transition-state theory on optB88-vdW//r2SCAN+rVV10 predicts that the reaction O-H* + CoCp2 → O-Co(C5H5)* + CpH (CoCp2 = bis(cyclopentadienyl)cobalt) at a full inhibitor layer of (dimethylamino)trimethylsilane (bound by SiMe3(NMe2) + H* → SiC3H9* + C2H7N; 2.8 per nm²), less one molecule per cell, on amorphous SiO₂ surface with an OH density of 4.1 nm⁻² (1.45 nm² cell, gas at 10 Pa) (remark: not checked against measurements; one patch of a glass that a learned potential made; the slab has a lower form; with estimated vibrations) has a k_B T² d ln k/dT for the reaction from the adsorbed state at 250 °C of 1.45 eV, a common logarithm of the forward reaction rate coefficient (per second, from the adsorbed state) at 250 °C of -3.1, a log10 of the backward rate constant (s⁻¹) at 250 °C of 6.9, an Arrhenius activation energy for product desorption into the gas phase at 250 °C of 0.99 eV, a log10 of the rate coefficient for desorption of the gaseous product in s⁻¹ at 250 °C of 9.2 and a lg of the reactive collision probability at the surface at 250 °C of -11.4.

r2SCAN predicts that an O atom (neighbours Ga at 1.87 Å (which has 4 O), Ga at 1.88 Å (4 O), Ga at 1.89 Å (4 O); 2.96 Å from the defect) at an O vacancy holding one H (charge 0; as H on metal; the missing O was bonded to 2 Ga and 1 Zn; nearest metals Ga at 1.8 Å, Zn at 2.0 Å, Ga at 2.2 Å, Ga at 2.6 Å and Ga at 2.8 Å) in amorphous Ga-Zn oxide (Ga:Zn = 5:1) (remark: a learned potential made the glass; this form is never the stable one in HSE06) has a s-projected atomic spin population (PAW sphere) of 0.010 electrons and a p-projected spin density integrated over the atomic PAW sphere of 0.033 electrons.

RPBE//rev-vdW-DF2 predicts that the dissociation of adsorbed SiHN(CH₃)₂ into adsorbed SiN(CH₃)₂ and H on Mo(110) (remark: not checked against measurements) has an energy of reaction with all species adsorbed separately of -0.38 eV.

HSE06 predicts that Pt on Ga's site in InGaZnO4 (space group P2/m) (Ga and Zn ordered in rows, charge 0, spin 1/2, about Cs symmetry, nucleus: O with 1 Ga at 1.83 Å, 1 Zn at 2.01 Å and 1 Pt at 2.02 Å, 2.02 Å from the atom with the most spin, mean of 2 alike) has a ¹⁷O A-tensor eigenvalue of smallest magnitude of 2.67 MHz, a ¹⁷O A-tensor eigenvalue of intermediate magnitude of 4.39 MHz, a largest-magnitude principal value of the ¹⁷O hyperfine tensor of -20.3 MHz and an A_iso^core(¹⁷O) of 5.43 MHz.

rev-vdW-DF2 gives CH3F adsorbed on Si-terminated tetragonal MoSi2(112) a ΔZPE_ads of 0.02 eV, an adsorbate net charge from Bader charge analysis of -0.04 e, a Δφ on adsorption at 1.24 nm² per adsorbate of -0.19 eV and a maximum harmonic vibrational wavenumber of the adsorbate of 3037 cm^-1.

rev-vdW-DF2 gives a single S atom adsorbed on free-standing pentagonal PdS₂ monolayer (remark: not checked against measurements) a neutral-defect formation energy with μ_S from α-S of 0.74 eV, an energy of formation when neutral, sulfur-rich environment of 0.74 eV and an energy of formation when neutral, palladium-rich environment of 1.03 eV.

ωB97X-D3(BJ) gives the transition state of the gas-phase ligand metathesis of ZrCl₄ with Si₂H₆ yielding ZrHCl₃ and SiH₃SiH₂Cl (singlet path) a breaking Zr–Cl bond length of 2.57 Å, a Mayer bond order of the breaking Zr–Cl bond of 0.53, a breaking Si–H bond length of 1.72 Å, a Mayer bond order of the breaking Si–H bond of 0.42, a r(Zr–H) for the bond being formed of 1.93 Å and a Mayer's bond order for the nascent zirconium-hydrogen bond of 0.48.

B2GP-PLYP-D3(BJ)//ωB97X-D3(BJ) predicts that gaseous OsF4 (name: osmium tetrafluoride) (remark: not checked against measurements; a ground state's spin is unsure) has a first vertical ionization energy of 11.43 eV, an adiabatic ionisation energy of 11.13 eV, a VEA of 3.92 eV and an electron affinity (adiabatic) of 4.02 eV.

B2GP-PLYP-D3(BJ)//ωB97X-D3(BJ) predicts that the gas-phase electron-impact dissociative ionization Al(SiH₃)₃ + e⁻ → SiH₃⁺ + Al(SiH₃)₂ + 2e⁻ (remark: not checked against measurements) has a 0 K thermochemical threshold energy of 10.83 eV.

HSE06 gives free-standing 2H-MoS₂ monolayer with Sc at the Mo site (remark: a further charge may be stable) a highest thermodynamically stable charge state of 0.00 e and a minimum stable defect charge q_min of -2 e.

ωB97M-V/SMD//B3LYP-D4 predicts that the third intermediate in the aqueous cleavage of the Si-O bond of Si(NH2)3-OSiH3 (a cluster model of silicon oxynitride) by acid hydrolysis with H3O⁺ (3 further explicit waters, etchant at 1 mol/L, associative path; at this point: adduct) has a Si(central)–O(leaving) Wiberg index of 0.58, an intrinsic atomic orbital (IAO) charge on the Si center of 1.78 e and an IAO charge on the leaving O of -1.04 e.

a mean-field microkinetic model on rev-vdW-DF2 (worse than guessing on published processes) predicts that thermal atomic layer deposition of Ir on Ir(111) from IrCl₃ and H₂O, with IrCl₃ dosed first (doses: 10 Pa for 2 s then 100 Pa for 10 s, with 5 s purges) (remark: this model missed its lab check; whether it grows is reversed if a metal atom can join or leave the film with one halogen; by-products leave only because the model's crowding weakens their binding; unlimited, CVD-like growth from an endless supply of gas, with solid IrO2 favoured; growth may be false, as a reactant would probably just condense) has a net Ir GPC at 300 °C of 15 atoms/nm² and a net Ir GPC at 400 °C of 1500 atoms/nm².

RPBE + harmonic transition-state theory on rescaled rev-vdW-DF2 geometries and vibrations predicts that inward migration of atomic hydrogen at the (111) surface of platinum (2.1 H atoms/nm², from its most stable site on the surface to that up to 2.15 Å deep, no tunneling) has a log10 of the rate coefficient in 1/s at 200 °C of 4.8, a log10 of the rate coefficient in 1/s at 300 °C of 6.3 and a log10 of the rate coefficient in 1/s at 400 °C of 7.4.

ωB97X-D3(BJ) predicts that gaseous GeF(OH)3⁺ (doublet, cation of: fluorotrihydroxygermane) has a maximum O–Ge–O valence angle of 116 °.

HSE06 predicts that F on C's site next to interstitial N in 4H-SiC (space group P63mc) (4H polytype, charge +1, spin 1/2, on the hexagonal site of C, about Cs symmetry, nucleus: Si with 4 C at 1.88 to 1.90 Å, 3.02 Å from the atom with the most spin, mean of 2 alike) (remark: a lower, rearranged state exists; the isotropic part lacks core polarization) has a ²⁹Si principal hyperfine coupling constant (smallest in magnitude) of -1.61 MHz, an intermediate-magnitude principal value of the ²⁹Si hyperfine tensor of -1.96 MHz and a largest-magnitude principal component of A(²⁹Si) of -4.45 MHz.

ωB97M(2) with measured sublimation enthalpies and rev-vdW-DF2's formation energy of the solid predicts that the reaction TaCp(CO)4(g) + 2 SiHCl3(g) + 9/2 H2(g) → TaSi2(s) + 5/2 C2H4(g) + 4 CO(g) + 6 HCl(g) (remark: the same calculation in ωB97M-V missed its lab check) has a 298 K reaction enthalpy of 5.95 eV.

rev-vdW-DF2//r2SCAN+rVV10 gives the reaction O(surface) + F2(g) → 2 F(surface) + 1/2 O2(g) on initially bare wurtzite ZnO(101̄0) after substituting 2 F for each of 3.0 O per nm² (1.34 nm² cell) (remark: not checked against measurements) an average reaction energy from zero to this coverage of -4.46 eV.

transition-state theory with Eckart tunneling on r2SCAN-D4//ωB97X-D3(BJ) gives the gas-phase abstraction Ru(C6H6)(chd) + OH → Ru(cyclo[CH2CHCHCHCHCH])(C6H6) + H2O (chd: 1,3-cyclohexadiene) (remark: not checked against measurements; in ωB97M-V at 300 °C it's limited by collisions, so only an upper bound; part of the path wasn't followed, so the barrier may be higher; overstated, as the saddle lies below the reactants) a log10(k_∞/cm³ molecule⁻¹ s⁻¹) at 100 °C of -9.3, a log10(k_∞/cm³ molecule⁻¹ s⁻¹) at 200 °C of -9.2, a log10(k_∞/cm³ molecule⁻¹ s⁻¹) at 300 °C of -9.2 and a log10(k_∞/cm³ molecule⁻¹ s⁻¹) at 400 °C of -9.1.

HSE06 gives a two-Si-backed N dangling-bond trap near the Si₃N₄-on-Si(001) interface (0.1 Å into the amorphous Si3N4 from interface 2) (remark: one site in one model; the glass itself may hold the carrier; this method missed its lab check) an optical (vertical) transition level ε_opt(0→-1) above the valence band edge of Si of 0.20 eV, a reorganization energy in the final charge state, q = 0 → -1 of 0.15 eV, an optical (vertical) transition level ε_opt(-1→0) above the valence band edge of Si of -0.01 eV, a reorganization energy in the final charge state, q = -1 → 0 of 0.07 eV and a ΔQ = (Σ m_i ΔR_i²)^½ between charge states 0 and -1 of 0.9 amu^½ Å.

ωB97X-D3(BJ) predicts that the reaction of RuOF₄ with Si₂H₆ to form RuO(SiH₃)F₃ and SiH₃F in the gas phase has a r(Ru–F) of the reacting bond in the first reactant of 1.83 Å, a BO_Mayer(Ru–F) of the reacting bond in reactant 1 of 0.83, a Ru partial charge in the first reactant (Hirshfeld scheme) of 1.00 e, an interatomic distance of the second reactant's Si–Si bond involved in the reaction of 2.33 Å, a Si–Si Mayer BO (reacting bond of reactant 2) of 0.95 and a reaction-site Si charge in the second reactant from Hirshfeld population analysis of 0.2 e.

DD-PBE0 on HSE06 geometries predicts that a pair made of a substitutional Ti impurity at the Hf site and an O monovacancy in monoclinic HfO₂ (space group P2₁/c) (charge -2, spin 1, on the O site with 4 Hf at a mean 2.20 Å, about C1 symmetry, nucleus: Hf with 7 O at 2.08 to 2.27 Å, 3.39 Å from the atom with the most spin) has a local spin population from Voronoi analysis of 0.006 electrons.

r2SCAN+rVV10 predicts that the reaction H(surface) + HBr(g) → Br(surface) + H2(g) on Si(111), with one H on each top Si atom, after replacing 2.6 H per nm² by Br (1.15 nm² cell) (remark: this method missed its lab check on metals) has an average reaction energy from zero to this coverage of -0.96 eV and an incremental reaction energy, averaged from 0.9 per nm² up to this coverage of -0.95 eV.

PBEsol ΔSCF on r2SCAN+rVV10 geometries predicts that a surface Ni atom (bonded to 4 Si, and to Cl of the adsorbate; 0.1 Å above the adsorbate-free surface's top heavy atom) beside reacted PCl3 (split into Cl2P (on Ni and Si) and Cl (on Si)) on bare NiSi(010), in the setting Pnma, whose b is the shortest axis (coverage 0.89 per nm²) (remark: its lab check passed, but had no case like this; the thin slab distorts; the surface is metastable, as it has a lower form; other products may be lower) has a XPS chemical shift of Ni 2p3/2 from the substrate component of -0.86 eV.

CCSD(T)//ωB97X-D3(BJ) predicts that gaseous SiH2MeCl (name: chloro(methyl)silane) (remark: not checked against measurements; the ion is at best metastable) has a VDE of the anion of 1.68 eV.

PBE0-D3(BJ)//ωB97X-D3(BJ) gives gaseous Co(NMe2)2⁺ (quintet, cation of: bis(dimethylamido)cobalt) (remark: the triplet is spin-contaminated, so the true gap may differ much; a ground state's spin is unsure) an electronic energy of the triplet state with respect to the quintet state of 0.08 eV.

RPBE on rescaled r2SCAN geometries gives a free-standing 0.44 nm thick (11-20) film of WC (space group P-6m2) (3 atomic layers, 300 K, current along [1-100]) (remark: not checked against measurements; functionals differ widely on its moments) a ballistic conductance per unit width at E − E_F = -0.2 eV of 4.44 G₀/nm, a ballistic conductance per unit width at E − E_F = -0.1 eV of 4.16 G₀/nm, a ballistic conductance per unit width at E − E_F = +0.1 eV of 3.09 G₀/nm and a ballistic conductance per unit width at E − E_F = +0.2 eV of 2.84 G₀/nm.

PBEsol predicts that the step along [1-10] on the (110) surface of Ta (space group Im3̄m) (unreconstructed, one layer high, from the vicinal (7 7 -2) surface with terraces 11.5 Å wide, mean over the Ta atoms with 10 neighbours within 3.41 Å) has a z − z_bulk (z along the outward normal of the vicinal surface) of -0.10 Å, a mean signed deviation of bond lengths from their bulk values of -1.4 % and a centroid of the occupied d-projected DOS with respect to E_F of -1.56 eV.

HISS gives an O dangling bond (backed by one Ge) near the interface of GeO2 on Ge(001) (5.0 Å into the amorphous GeO2 from interface 2, total charge 0, reaction: O-H + H′2 → O-H′ + HH′) (remark: one path at one site in one model; not checked against measurements) an initial-state energy E_IS referenced to the isolated neutral passivated dangling bond and H₂(g) of -0.02 eV, an energy at the top of the reaction barrier, taking the isolated uncharged passivated site plus H₂ in vacuum as zero of 3.02 eV and a FS energy vs. lone neutral passivated center and H₂(g) of -0.02 eV.

HSE06 ΔSCF on r2SCAN geometries gives an O atom (of a hydroxyl; neighbours Ga at 1.99 Å (which has 5 O), Zn at 2.01 Å (4 O), Zn at 2.18 Å (5 O); H at 0.979 Å; 0.98 Å from the defect) at interstitial H (charge +1; as a hydroxyl; nearest metals Zn at 2.4 Å, Ga at 2.5 Å, Zn at 2.7 Å, Zn at 2.7 Å and Zn at 2.7 Å) in a-In–Ga–Zn–O with cation ratio In:Ga:Zn = 1:1:4 (remark: a learned potential made the glass; includes a lasting rearrangement of the glass; without the cell's charged background, about 0.2 eV higher per unit of positive charge) an O 1s core-level binding energy shift relative to the O average in the defect-free film of 1.52 eV.

r2SCAN-D4//ωB97X-D3(BJ) gives the Te(SiH₃)⁻ + Cl dissociation channel of electron attachment to an isolated Te(SiH₃)Cl molecule (remark: not checked against measurements) a 0 K thermochemical threshold energy of 0.14 eV.

r2SCAN+rVV10 gives perovskite SrHfO₃ with 2 Ga substituting for Hf and 1 O vacancy per 8 formula units (lowest arrangement found, stress-free, space group Amm2) (remark: not checked against measurements) an average Sr–ligand bond length of 2.714 Å, a shortest Sr–ligand distance of 2.462 Å, an ECoN(Sr) of 8.8, a maximum displacement of strontium atoms from their ideal sites of 0.16 Å, an average Hf–ligand bond length of 2.069 Å and a shortest Hf–ligand distance of 2.041 Å.

ωB97M-V//PBE0-D3(BJ) gives the gas-phase reaction [Mg(tBu)2]2 → 2 Mg(tBu)2 (remark: not checked against measurements) a ΔH_diss(298 K) of 115.9 kJ mol⁻¹, a Gibbs free energy of reaction at 298 K and 1 bar of 54 kJ mol⁻¹, a Gibbs free energy of reaction at 500 K and 1 bar of 12 kJ mol⁻¹ and a Gibbs free energy of reaction at 700 K and 1 bar of -29 kJ mol⁻¹.